Computed values

[ωB97X-D3(BJ)] gaseous OF2⁺, doublet, cation of: oxygen difluoride: net Hirshfeld charge on the O atom = 0.46 e, Hirshfeld net atomic charge on each fluorine = 0.27 e, Hirshfeld spin population on the O atom = 0.60, per-atom F Hirshfeld spin population = 0.20